First-principles data

| compound | symmetry | case | theory | remark | result |
|---|---|---|---|---|---|
| Y6ScInN8 | P2/m | +1% biaxial strain in the (001) plane, other dimensions held | optB88-vdW | - | mh* (harmonic average over directions) 0.442 m0; strain energy 3.626 meV/atom; mean in-plane stress (negative in compression) 3.994 GPa |
| GeSiN₂O | P2₁ | (001)-plane biaxial strain: -1.2% | DFT-LDA | doubtful | mh* (harmonic average over directions) 1.721 m0 |
| ilmenite-type LiAsO₃ | R3̄ | - | DFT (PBE) | - | mh* (harmonic average over directions) 2.967 m0 |
| Ba₂TiSnO₆ | Amm2 | - | GLLB-SC | doubtful | mh* (harmonic average over directions) 1.468 m0 |
| SrTiO₃ | P6₃/mmc | - | r²SCAN+D3(BJ) | - | mh* (harmonic average over directions) 1.502 m0 |
| corundum-type In₂O₃ | - | (101̄0)-plane biaxial strain: +1% | DFT (PBE) | doubtful | mh* (harmonic average over directions) 1.626 m0 |
| Pb₃ZrTi₂O₉ | Cmm2 | - | DFT (PBE) | - | mh* (harmonic average over directions) 0.591 m0 |
| PbCaHf₂O₆ | P4/mmm | - | DFT (PBE) | doubtful | mh* (harmonic average over directions) 1.582 m0 |